DFT results

NaNbO3 (Amm2)
functional: DFT (PBEsol)
longest distance from Nb to its first shell of neighbours: 2.114 Å